cadmium monoxide (F-43m, cubic) by DFT-HSE06 -> calculated band gap E_g 0.99 eV [observed: CdO (rocksalt, Fm-3m): band gap 0.84 eV (300 K, indirect)]
germanium(IV) oxide (Cc, monoclinic) by DD-RSH-CAM -> calculated band gap E_g 8.47 eV [observed: GeO2 (rutile, P42/mnm): optical gap 5.35 eV (direct-allowed transition)]
AuCl3Pb (Pm, monoclinic) by HISS -> calculated band gap E_g 4.54 eV
Cd2MgTe4Zn (Cm, monoclinic), +3% biaxial (010) strain at constant perpendicular cell length by PBEsol+D3(BJ) -> calculated band gap E_g 0.70 eV
As4Ca3Cu2Mg2 (P-3m1, trigonal) by DFT-HSE06 -> calculated band gap E_g 0.94 eV
Rh2SiZn (P4/mmm, tetragonal) by DFT-HSE06 -> calculated band gap E_g 0.00 eV
MgPtO3 (Cmcm) by DFT-HSE06 -> calculated band gap E_g 3.39 eV
LaLuO6Y2 (P3m1, trigonal) by WC -> calculated band gap E_g 3.86 eV
Pd2V3 (I4/mmm, tetragonal), constrained to the V3Au2 lattice by rev-vdW-DF2 -> calculated band gap E_g 0.00 eV
Mo2TaW5 (I4/mmm, tetragonal) by PBEsol+DMFT -> calculated band gap E_g 0.00 eV
C3TaZr2 (P-3m1, trigonal) by DFT-PBEsol -> calculated band gap E_g 0.00 eV
AgCa2IO6 (R3, rhombohedral) by DFT-HSE06 -> calculated band gap E_g 2.89 eV
CaNiSn2Ge (I4mm) by DFT-HSE06 -> calculated band gap E_g 0.00 eV
ordered In0.5Al0.5Bi (Pmmn, orthorhombic), constrained to the InAlSb2 lattice by BEEF-vdW -> calculated band gap E_g 0.00 eV
ordered Sn0.5Si0.5O2 (Cmmm, orthorhombic), -4.5% equibiaxial strain in (001) by DFT-HSE06 -> calculated band gap E_g 4.95 eV
AlCa3Ga2NbO14Si2 (C2, monoclinic), uniaxial ε_[100] = +1%, ε_⊥ = 0 by DFT-HSE06 -> calculated band gap E_g 5.41 eV
MgSi4 (I4/m, tetragonal) by DFT-HSE06 -> calculated band gap E_g 0.00 eV
Ti3W3Ge2Si (P-62m) by HISS -> calculated band gap E_g 0.00 eV
Rb2S4ScY (P-3m1, trigonal) by HSE03 -> calculated band gap E_g 2.84 eV
CaKRbSe4Zn2 (Cm, monoclinic) by DD-RSH-CAM+SOC -> calculated band gap E_g 3.48 eV
Al5As2P2Sb (I-4m2, tetragonal), constrained to the Ga5P2As2Sb lattice by DFT-r2SCAN -> calculated band gap E_g 1.16 eV
MnRh (Pm-3m, cubic), constrained to the RhGa lattice by MS2 -> calculated band gap E_g 0.00 eV
BeCdO2 (I-42d) by DFT (LDA) -> calculated band gap E_g 1.46 eV
Ca3S4Sn (Pmmm, orthorhombic), constrained to the Ca3GeS4 lattice by HISS -> calculated band gap E_g 0.56 eV